Calculated properties

crystal; space group; case; theory; remark; result; lab value
O2Si; No. 19; -; HSE06; -; "calculated largest energy gap near the Fermi level 7.506 eV; calculated energy gap between occupied and unoccupied states 7.506 eV"; O2Si (quartz, P3121): band gap = 9.0 eV (approximate)
rock-salt NpSb; -; substitutional Bi impurity at the Sb site, 1/16 substitution; r²SCAN; doubtful: the cells may be in different spin or electronic states, so their differences needn't come from the stated change; "density of states within about 0.4 eV of the Fermi energy 0.769 states/eV per atom; DOS spin polarization near E_F 81.32 %; total spin moment m_s of the cell 62.9 μB; largest single-site spin moment (m_max) 3.860 μB"; -